{"formula": "low-density a-InGaZnO4 (ρ = 5.24 g/cm³)", "case": "Zn atom (with a share of the trapped electrons; neighbours O at 1.95, 2.01 and 2.05 Å; nearest metal In at 2.64 Å; 5.38 Å from the defect) at interstitial H (charge -1; as a hydroxyl; nearest metals Ga at 2.5 Å, In at 2.8 Å, Zn at 3.1 Å, Ga at 3.2 Å and Zn at 5.4 Å)", "xc": "r²SCAN", "remark": "such values missed their lab check; a learned potential made the glass; it may ionize in a larger cell; metals trap two of the electrons, and in HSE06 such forms are almost never as stable as charge +1; includes a lasting rearrangement of the glass", "quadrupole coupling C_Q of ⁶⁷Zn [MHz]": 20.2, "field-gradient asymmetry η": 0.55}
{"formula": "HfI4/H(1 ML, fcc)/Ru(0001)", "case": "adsorbed as the whole molecule, 0.99 per square nanometre", "xc": "r2SCAN+rVV10", "shortest nonbonded distance from adsorbate I to surface Ru [Å]": 4.07, "largest change in Hf-I bond length on adsorption [Å]": 0.005}